Within PET-OMat-S+D3(BJ) (machine-learned potential), Zn replacing Ca (Zn_Ca) in CaAl2O4 (P2_1/m) (on 1 of 4 sublattice sites) is found to have a substitution energy of 4.72 eV.
Within r2SCAN+rVV10, Ni replacing Si (Ni_Si) in SiTe (R-3m) (on 1 of 14 sublattice sites) is found to have a substitution energy of 0.10 eV.
Within DFT (PBEsol), Y replacing Ba (Y_Ba) in rhombohedral Ba2BiTaO6 (on 1 of 6 sublattice sites) is found to have a substitution energy of 0.23 eV.
Sn replacing Mg (Sn_Mg) (13-fold site) in Mg4CuIn (C2/c) (on 1 of 16 sublattice sites) was studied in r2SCAN+rVV10, where its substitution energy equals 0.19 eV.